Computed values

Task: estimate the HSE06 + SOC result for Zn0.375Cd0.625Se/Zn0.5625Cd0.125Mg0.3125Se0.375Te0.625 on GaSb(001).
Answer: conduction band offset of Zn$_{0.5625}$Cd$_{0.125}$Mg$_{0.3125}$Se$_{0.375}$Te$_{0.625}$ with respect to Zn$_{0.375}$Cd$_{0.625}$Se 0.779 eV, valence band offset of Zn$_{0.375}$Cd$_{0.625}$Se with respect to Zn$_{0.5625}$Cd$_{0.125}$Mg$_{0.3125}$Se$_{0.375}$Te$_{0.625}$ -0.271 eV, theoretical energy gap of Zn$_{0.375}$Cd$_{0.625}$Se 1.49 eV and theoretical energy gap of Zn$_{0.5625}$Cd$_{0.125}$Mg$_{0.3125}$Se$_{0.375}$Te$_{0.625}$ 1.99 eV

Task: estimate the HSE06 + SOC result for Zn0.6875Cd0.3125Se/Hg0.3125Zn0.5625Mg0.125S0.3125Se0.6875 on Zn0.875Cd0.125Se(001).
Answer: conduction band offset of Hg$_{0.3125}$Zn$_{0.5625}$Mg$_{0.125}$S$_{0.3125}$Se$_{0.6875}$ with respect to Zn$_{0.6875}$Cd$_{0.3125}$Se -0.382 eV, valence band offset of Zn$_{0.6875}$Cd$_{0.3125}$Se with respect to Hg$_{0.3125}$Zn$_{0.5625}$Mg$_{0.125}$S$_{0.3125}$Se$_{0.6875}$ 0.0382 eV, theoretical energy gap of Zn$_{0.6875}$Cd$_{0.3125}$Se 1.90 eV and theoretical energy gap of Hg$_{0.3125}$Zn$_{0.5625}$Mg$_{0.125}$S$_{0.3125}$Se$_{0.6875}$ 1.56 eV

Task: estimate the HSE06 + SOC result for Si0.25Ge0.75/Ge on Ge(110).
Answer: conduction band offset of Ge with respect to Si$_{0.25}$Ge$_{0.75}$ 0.0309 eV, valence band offset of Si$_{0.25}$Ge$_{0.75}$ with respect to Ge -0.165 eV, theoretical energy gap of Si$_{0.25}$Ge$_{0.75}$ 0.850 eV and theoretical energy gap of Ge 0.716 eV

Q: What does HSE06 + SOC give for the junction between AlSb and GaSb, (001) orientation, at the in-plane lattice constant of AlSb?
A: The conduction band offset of GaSb with respect to AlSb is -0.569 eV, the valence band offset of AlSb with respect to GaSb is -0.508 eV, the theoretical energy gap of AlSb is 1.54 eV and the theoretical energy gap of GaSb is 0.466 eV.
As measured, the interface of GaSb with AlSb has a conduction band offset of 0.487 eV (AlSb's edge is the higher, 300 K) and a valence band offset of 0.39 eV (in size, (100) face, AlSb on GaSb(100), photoemission).

Q: What does HSE06 + SOC give for the junction between Ge0.6875Si0.3125 and Ge0.5Si0.5, (001) orientation, at the in-plane lattice constant of Ge0.5Si0.5?
A: The conduction band offset of Ge0.5Si0.5 with respect to Ge0.6875Si0.3125 is -0.121 eV, the valence band offset of Ge0.6875Si0.3125 with respect to Ge0.5Si0.5 is 0.197 eV, the theoretical energy gap of Ge0.6875Si0.3125 is 0.892 eV and the theoretical energy gap of Ge0.5Si0.5 is 0.968 eV.

Q: What does HSE06 + SOC give for GaAs/MgS on In0.3125Ga0.6875As(110) (remark: this method failed a lab check: barrier for electrons)?
A: The conduction band offset of MgS with respect to GaAs is 0.800 eV.

Q: What does a dielectric-dependent hybrid + SOC give for the junction between PbTiO$_3$ and Sr$_{0.5}$Ba$_{0.5}$TiO$_3$, (001) orientation, at the in-plane lattice constant of KTaO$_3$ (remark: this method failed a lab check: barrier for electrons)?
A: The conduction band offset of Sr0.5Ba0.5TiO3 with respect to PbTiO3 is 0.0200 eV.

Task: estimate the HSE06 + SOC result for the junction between MgSe and ZnSe, (001) orientation, at the in-plane lattice constant of MgS$_{0.45}$Se$_{0.55}$.
Answer: conduction band offset of ZnSe with respect to MgSe -0.468 eV, valence band offset of MgSe with respect to ZnSe -0.943 eV, theoretical energy gap of MgSe 3.54 eV and theoretical energy gap of ZnSe 2.13 eV

Q: What does HSE06 + SOC give for the junction between Al$_{0.625}$Ga$_{0.375}$As$_{0.9375}$Sb$_{0.0625}$ and Ge, (110) orientation, at the in-plane lattice constant of Ge (remark: this method failed a lab check: barrier for electrons)?
A: The conduction band offset of Ge with respect to Al$_{0.625}$Ga$_{0.375}$As$_{0.9375}$Sb$_{0.0625}$ is -0.182 eV.

Q: What does HSE06 + SOC give for InAs0.0625Sb0.9375/In0.5625Ga0.4375Sb on InP0.0625Sb0.9375(110) (remark: a layer has next to no gap)?
A: The conduction band offset of In$_{0.5625}$Ga$_{0.4375}$Sb with respect to InAs$_{0.0625}$Sb$_{0.9375}$ is -0.0694 eV, the valence band offset of InAs$_{0.0625}$Sb$_{0.9375}$ with respect to In$_{0.5625}$Ga$_{0.4375}$Sb is -0.0789 eV, the theoretical energy gap of InAs$_{0.0625}$Sb$_{0.9375}$ is 0.0108 eV and the theoretical energy gap of In$_{0.5625}$Ga$_{0.4375}$Sb is -0.138 eV.

Q: What does a dielectric-dependent hybrid + SOC give for the junction between PbTiO$_3$ and Bi$_{0.5}$La$_{0.5}$AlO$_3$, (001) orientation, at the in-plane lattice constant of NaTaO$_3$ (remark: this method failed a lab check: barrier for electrons)?
A: The conduction band offset of Bi0.5La0.5AlO3 with respect to PbTiO3 is 1.29 eV.

Task: estimate the HSE06 + SOC result for the junction between Ga$_{0.625}$Al$_{0.375}$As and ZnSe, (110) orientation, at the in-plane lattice constant of GaAs (remark: this method failed a lab check: barrier for electrons).
Answer: conduction band offset of ZnSe with respect to Ga0.625Al0.375As -0.303 eV

Task: estimate the HSE06 + SOC result for the junction between Ga$_{0.5625}$Al$_{0.4375}$As and Ge, (110) orientation, at the in-plane lattice constant of Al$_{0.3125}$Ga$_{0.6875}$As (remark: this method failed a lab check: barrier for electrons).
Answer: conduction band offset of Ge with respect to Ga0.5625Al0.4375As -0.329 eV

Q: What does HSE06 + SOC give for the junction between Ga$_{0.3125}$Al$_{0.6875}$As and InP, (001) orientation, at the in-plane lattice constant of In$_{0.5625}$Ga$_{0.4375}$P?
A: The conduction band offset of InP with respect to Ga0.3125Al0.6875As is -0.465 eV, the valence band offset of Ga0.3125Al0.6875As with respect to InP is -0.0371 eV, the theoretical energy gap of Ga0.3125Al0.6875As is 1.93 eV and the theoretical energy gap of InP is 1.42 eV.

Q: What does HSE06 + SOC give for Ge/Si0.25Ge0.75 on Si0.5Ge0.5(001)?
A: The conduction band offset of Si$_{0.25}$Ge$_{0.75}$ with respect to Ge is -0.0898 eV, the valence band offset of Ge with respect to Si$_{0.25}$Ge$_{0.75}$ is 0.257 eV, the theoretical energy gap of Ge is 0.681 eV and the theoretical energy gap of Si$_{0.25}$Ge$_{0.75}$ is 0.848 eV.

Q: What does HSE06 + SOC give for the junction between Cd$_{0.5}$Zn$_{0.5}$Se and Cd$_{0.625}$Mg$_{0.375}$S$_{0.625}$Se$_{0.375}$, (001) orientation, at the in-plane lattice constant of Zn$_{0.75}$Cd$_{0.25}$Se?
A: The conduction band offset of Cd0.625Mg0.375S0.625Se0.375 with respect to Cd0.5Zn0.5Se is 0.102 eV, the valence band offset of Cd0.5Zn0.5Se with respect to Cd0.625Mg0.375S0.625Se0.375 is 0.616 eV, the theoretical energy gap of Cd0.5Zn0.5Se is 1.73 eV and the theoretical energy gap of Cd$_{0.625}$Mg$_{0.375}$S$_{0.625}$Se$_{0.375}$ is 2.45 eV.